SrMo₂O₁₂As₂ [P2₁/c] by HSE → calculated VBM–CBM gap 4.4 eV
mariinskite (beryllium chromite) by HSE → calculated VBM–CBM gap 4.6 eV
ZnLa₃N(221) [Pm3̄m] by r²SCAN → E_surf 0.8 J m-2
ZrTa2C [Cmmm], (041) surface by r2SCAN+rVV10 → E_surf 3.0 J m-2
Y₂C₂S [C2/c] by r²SCAN → theoretical density 4.51 g/cm3, formation energy with respect to competing phases 49 meV/atom, cohesive energy E_c 6.47 eV per atom, DOS at the Fermi level 0.25 per eV per atom
potassium thioantimonite (K₃SbS₃) [P2₁3] by r2SCAN+rVV10 → average volume per atom 30 Å3/atom
Zn₉Ir₂Nd(110) [I4₁/amd] by r²SCAN → E_surf 1.2 J m-2
RbK₃Te₂O₆ [P3] by r2SCAN+rVV10 → magnetic moment 0.0 Bohr magnetons per atom